indium tin telluride In2SnTe (space group I-42d, No. 122); HSE06; theoretical electronic band gap 0.32 eV
KC12(PF6) (space group P-1); HSE06; theoretical electronic band gap 0.00 eV
sodium magnesium scandium telluride Na2MgSc2Te5 (space group P3m1, No. 156); HSE06; theoretical electronic band gap 1.59 eV
NaCr2OF5 (space group Pmc21); r2SCAN+U; theoretical electronic band gap 2.38 eV
bismuth nickel oxide BiNi3O6 (space group R-3m, No. 166); r2SCAN+U+rVV10 (remark: without spin-orbit coupling); theoretical electronic band gap 0.06 eV
Li1 N2 P1 (space group P41212, No. 92); HSE06; theoretical electronic band gap 5.84 eV
sodium ruthenium oxide Na5RuO4 (space group C2/m, No. 12); HSE06; theoretical electronic band gap 3.27 eV
Cu7 Ge8 S24 Sb5 (space group P1, No. 1); HSE06; theoretical electronic band gap 1.74 eV
Ni1 P2 Se7 (space group C2/m, No. 12); r2SCAN+rVV10; theoretical electronic band gap 0.58 eV
CrVBO5 (space group C2/c); HSE06; theoretical electronic band gap 2.52 eV
lithium niobium oxide Li11Nb12O36 (space group P1, No. 1); HSE06; theoretical electronic band gap 2.37 eV
ZrNbAl intermetallic (space group I41md, No. 109); r²SCAN; theoretical electronic band gap 0.00 eV